{"formula": "LaFe2PN", "sg": "Cmcm", "case": "(100) surface, 5.6 Å film", "xc": "SOGGA", "density of states N(E) averaged over approximately EF ± 0.2 eV [states/eV per atom]": 1.063}
{"formula": "YNi2Cu4", "case": "(101) surface slab, about 8 Å thick (on the ordered crystal's own axes), with Ag for the outermost Cu", "xc": "HSE06 hybrid DFT", "density of states N(E) averaged over approximately EF ± 0.2 eV [states/eV per atom]": 0.343}
{"formula": "Ca2MgRh2(100) slab", "sg": "P4/mbm, No. 127", "case": "6.9 Å film", "xc": "DFT-LDA", "density of states N(E) averaged over approximately EF ± 0.2 eV [states/eV per atom]": 0.528}
{"formula": "AuSn2Sb(11-20) slab", "sg": "R3m, No. 160", "case": "6.2 Å film", "xc": "r2SCAN+rVV10", "remark": "doubtful", "density of states N(E) averaged over approximately EF ± 0.2 eV [states/eV per atom]": 0.395}
{"formula": "NiBi2O6(001) slab", "sg": "P4_2/mnm, No. 136", "case": "4.9 Å film", "xc": "DFT-LDA", "density of states N(E) averaged over approximately EF ± 0.2 eV [states/eV per atom]": 0.946, "spin polarization around the Fermi energy [%]": -82.36, "largest atomic spin magnetic moment [μ_B]": 0.413}
{"formula": "Sc5In2Al(100) slab", "sg": "I4/mmm, No. 139", "case": "4.5 Å film", "xc": "HSE06 hybrid DFT", "density of states N(E) averaged over approximately EF ± 0.2 eV [states/eV per atom]": 0.545}
{"formula": "Pt3Sn4(001) slab", "sg": "C2/m, No. 12", "case": "10.8 Å film", "xc": "optB88-vdW", "density of states N(E) averaged over approximately EF ± 0.2 eV [states/eV per atom]": 0.514}
{"formula": "HfPt3Pd4(010) slab", "sg": "Immm, No. 71", "case": "8.0 Å film", "xc": "DFT (PBEsol)", "density of states N(E) averaged over approximately EF ± 0.2 eV [states/eV per atom]": 0.939}
{"formula": "ZrCoNiSn", "sg": "F-43m, No. 216", "xc": "HSE06 hybrid DFT", "density of states N(E) averaged over approximately EF ± 0.2 eV [states/eV per atom]": 0.693, "average Fermi velocity [10⁵ m/s]": 3.320}
{"formula": "Ti2CF2 MXene", "case": "2D slab, 2 layers", "xc": "r2SCAN+D3(BJ)", "density of states N(E) averaged over approximately EF ± 0.2 eV [states/eV per atom]": 0.353}
{"formula": "Pd2NiF8(100) slab", "sg": "C2/m, No. 12", "case": "8.9 Å film", "xc": "SOGGA", "remark": "not the ground state", "density of states N(E) averaged over approximately EF ± 0.2 eV [states/eV per atom]": 0.538, "largest atomic spin magnetic moment [μ_B]": 0.939}
{"formula": "TaRh2Al(100) slab", "sg": "I4/mmm, No. 139", "case": "10.1 Å film", "xc": "r2SCAN meta-GGA", "density of states N(E) averaged over approximately EF ± 0.2 eV [states/eV per atom]": 0.607}
{"formula": "BaSrAu4", "sg": "Immm", "case": "(100) surface, 4.7 Å film", "xc": "r2SCAN meta-GGA", "remark": "doubtful", "density of states N(E) averaged over approximately EF ± 0.2 eV [states/eV per atom]": 0.296}
{"formula": "Ni8Te(001) slab", "sg": "I4/mmm, No. 139", "case": "3.6 Å film", "xc": "r2SCAN meta-GGA", "density of states N(E) averaged over approximately EF ± 0.2 eV [states/eV per atom]": 1.100, "spin polarization around the Fermi energy [%]": -68.36, "largest atomic spin magnetic moment [μ_B]": 0.683}
{"formula": "CaRuAsF(100) slab", "sg": "P4/nmm, No. 129", "case": "12.1 Å film", "xc": "AM05", "density of states N(E) averaged over approximately EF ± 0.2 eV [states/eV per atom]": 0.324}
{"formula": "Zr4InGeN2", "sg": "P-6m2", "case": "(11-20) surface, 8.1 Å film", "xc": "DFT (PBEsol)", "density of states N(E) averaged over approximately EF ± 0.2 eV [states/eV per atom]": 0.538}